Calculated properties

## amorphous SiO2 with 4.1 OH per nm², reaction O-H* + MoO2Cl2 → O-MoO2Cl* + HCl at a full inhibitor layer of benzoic acid (bound by PhCOOH + OH* → C7H5O2* + H2O; 3.4 per nm²), less one molecule per cell,, 1.45 nm² cell
optB88-vdW//r2SCAN+rVV10 results
remark: not checked against measurements; one patch of a glass that a learned potential made; the slab has a lower form
TS energy relative to separated reactants: 0.04 eV
reaction barrier from the adsorbed state: 1.10 eV
E(adsorbed products) − E(separated reactants): -0.14 eV
overall reaction energy, separated reactants to separated products: -0.01 eV

## clean ruthenium (0001) surface, reaction [C2H5O]* + Ru(EtCp)(dmpd) → dmpd* + [C2H5O]Ru(EtCp) (Ru(EtCp)(dmpd) = (2,4-dimethylpentadienyl)(ethylcyclopentadienyl)ruthenium) at a full inhibitor layer of ethanol (bound by EtOH → C2H5O* + ½ H2; 5.7 per nm²), less one molecule per cell,, slab cell with a surface area of 1.57 nm²
rev-vdW-DF2//r2SCAN+rVV10 results
remark: not checked against measurements; from a constrained structure, not a true saddle
TS energy relative to separated reactants: 3.04 eV
reaction barrier from the adsorbed state: 3.57 eV

## clean tungsten (110) surface, reaction Hf(NMe2)4 → C8H23HfN4* + H* (by C-H scission; Hf(NMe2)4 = tetrakis(dimethylamido)hafnium) at a full inhibitor layer of benzenethiol (bound by PhSH → C6H5S* + ½ H2; 2.0 per nm²), less one molecule per cell,, slab cell with a surface area of 1.48 nm²
optB88-vdW//r2SCAN+rVV10 results
remark: not checked against measurements
TS energy relative to separated reactants: -1.37 eV
reaction barrier from the adsorbed state: 0.58 eV
transition-state energy difference between the inhibited and uninhibited surfaces (inhibited − uninhibited, each at its best site): 1.55 eV
E(adsorbed products) − E(separated reactants): -2.06 eV

## amorphous HfO2 with 6.7 OH per nm², reaction [C2H3O2]* + Hf(NO3)4 → NO3* + [C2H3O2]Hf(NO3)3* at a full inhibitor layer of acetic acid (bound by AcOH + OH* → C2H3O2* + H2O; 6.7 per nm²), less one molecule per cell,, 1.19 nm² cell
rev-vdW-DF2//r2SCAN+rVV10 results
remark: not checked against measurements; from a constrained structure, not a true saddle; one patch of a glass that a learned potential made
TS energy relative to separated reactants: 0.48 eV
reaction barrier from the adsorbed state: 1.84 eV

## clean TiN(100), reaction [C2H5O]* + Mo(cht)(CO)3 → [C2H5O]Mo(cht)(CO)2* + CO (Mo(cht)(CO)3 = tricarbonyl(cycloheptatriene)molybdenum) at a full inhibitor layer of ethanol (bound by EtOH → C2H5O* + ½ H2; 6.7 per nm²), slab cell with a surface area of 1.78 nm²
rev-vdW-DF2//r2SCAN+rVV10 results
remark: not checked against measurements; from a constrained structure, not a true saddle
TS energy relative to separated reactants: 4.63 eV